DFT results

revPBE+D3(BJ) run on Tl₃AlGa₂Se₅Te (Cm) finished: effective mass of electrons = 0.08 m₀
mBJ run on HfZrSnGeO₈ (Pm) finished: effective mass of electrons = 0.50 m₀
r²SCAN run on Mg₂Cd₂ZnS₃Se₂ (P1) finished: effective mass of electrons = 0.20 m₀
r²SCAN run on In₂GaAlO₆ (indium gallium aluminum oxide) (Cm) finished: effective mass of electrons = 0.25 m₀
PBE run on Li₄Ge₄TaNb₃O₂₀ (Pm) (remark: doubtful) finished: effective mass of electrons = 1.79 m₀
PBE run on Na₃TaNb₂O₉ (sodium tantalum niobium oxide) (P3̄m1) (remark: doubtful) finished: effective mass of electrons = 0.41 m₀
PBEsol run on Si₃GeSn₂ (I4̄m2) (remark: doubtful: the gap is so narrow that the bands may be inverted) finished: effective mass of electrons = 0.05 m₀
optB88-vdW run on Mo₂SSe₃ (Cm) finished: effective mass of electrons = 0.73 m₀
vdW-DF-cx run on Li₃Al₂GaO₆ (lithium aluminum gallium oxide) (C2/m) finished: effective mass of electrons = 0.49 m₀
rev-vdW-DF2 run on WMoO₆ (tungsten molybdenum oxide) (Pm) (remark: doubtful) finished: effective mass of electrons = 0.73 m₀
PBEsol run on InAlO3 (R3m) finished: effective mass of electrons = 0.26 m₀
PBE run on Ag₂AlGaTe₄ (silver aluminum gallium telluride) (I4̄) finished: effective mass of electrons = 0.07 m₀
PBEsol+D3(BJ) run on BiSb₃Se₂Te₄ (Cm), 2D sheet, 2-layer slab finished: effective mass of electrons = 0.08 m₀
vdW-DF2 run on In₃Se₂S (Cm), 2D sheet, 2-layer slab finished: effective mass of electrons = 0.17 m₀
PBE+D3 run on MgZnCd₄O₆ (magnesium zinc cadmium oxide) (Cm) (remark: doubtful: the cell isn't fully relaxed) finished: effective mass of electrons = 0.08 m₀
PBE run on YInAlGaO6 (R3) finished: effective mass of electrons = 0.34 m₀
WC run on Ga₅P₂As₃ (Imm2) finished: effective mass of electrons = 0.06 m₀
LDA run on Ga₃Se₂S (Cm) finished: effective mass of electrons = 0.11 m₀
r²SCAN run on KLaZr₂O₆ (potassium lanthanum zirconium oxide) (I4̄2m) finished: effective mass of electrons = 3.88 m₀
r²SCAN run on Ca3MgSe4 (Pm-3m) finished: effective mass of electrons = 0.21 m₀
LDA run on Sc₂AlN₃ (scandium aluminum nitride) (Cmc2₁) finished: effective mass of electrons = 0.48 m₀
r²SCAN run on Al₂Ga₂PAs₂Sb (P2) finished: effective mass of electrons = 0.14 m₀
r2SCAN+D3(BJ) run on β-ZrNCl, 2D sheet, 2-layer slab finished: effective mass of electrons = 0.54 m₀
PBEsol run on ScGaP2O8 (P-4) finished: effective mass of electrons = 0.71 m₀
PBEsol run on ScInN₂ (scandium indium nitride) (P3m1) finished: effective mass of electrons = 0.20 m₀
LAK run on Cd12S9TeSe2 (P31m) finished: effective mass of electrons = 0.16 m₀
PBE run on SnGe₂N₄ (P2₁/m) finished: effective mass of electrons = 0.19 m₀
WC run on InAl₃P₄ (indium aluminum phosphide) (Cm) finished: effective mass of electrons = 0.40 m₀
LDA run on BaPbZrSnO₆ (Pmm2) finished: effective mass of electrons = 0.47 m₀
PBE run on HfSiN₂O (Cm) finished: effective mass of electrons = 1.14 m₀
r2SCAN+D3(BJ) run on trigonal SbI₃, 2D sheet, 2-layer slab finished: effective mass of electrons = 0.41 m₀
LDA run on In₄AlGa₃N₈ (indium aluminum gallium nitride) (Pm) finished: effective mass of electrons = 0.11 m₀